methylated amorphous SiO₂ with 2.8 × 10¹⁴ Si-CH₃/cm² and 1.4 × 10¹⁴ OH/cm² (SiOCH model), reaction O-H* + Ru(cymene)(chd) → O-Ru(cymene)(chd·H)* (Ru(cymene)(chd) = (1,3-cyclohexadiene)(p-cymene)ruthenium) at a full inhibitor layer of bis(dimethylamino)dimethylsilane (bound by SiMe2(NMe2)2 + H* → SiC4H12N* + C2H7N; 0.7 per nm²), at a gas pressure of 10 Pa, in a 1.45 nm² simulation cell | transition-state theory on rev-vdW-DF2//r2SCAN+rVV10 (remark: not checked against measurements; from a constrained structure, not a true saddle; one patch of a glass that a learned potential made; the slab may have a lower form; with estimated vibrations) | Arrhenius activation energy of the reaction from the adsorbed state (250 °C): 1.90 eV | log10 of the rate constant of the reaction from the adsorbed state in s⁻¹ (250 °C): -6.5 | log10 of the reverse rate constant in s⁻¹ (250 °C): -0.3 | log10 of the forward rate per site in s⁻¹, ignoring the reverse reaction (250 °C): -15.0
amorphous Si3N4 with 4.3 F and 4.3 NH per nm², reaction N-H* + MoF6 → N-MoF5* + HF, 1.16 nm² cell, gas at 10 Pa | transition-state theory on optB88-vdW//r2SCAN+rVV10 (remark: r2SCAN+rVV10 missed its lab check on sticking probabilities; its edge-sharing tetrahedra may be unusually reactive; one patch of a glass that a learned potential made; the slab has a lower form; with estimated vibrations) | Arrhenius activation energy of the reaction from the adsorbed state (250 °C): 0.87 eV | log10 of the rate constant of the reaction from the adsorbed state in s⁻¹ (250 °C): 5.1 | log10 of the reverse rate constant in s⁻¹ (250 °C): 3.8 | log10 of the reaction probability per collision (250 °C): -9.1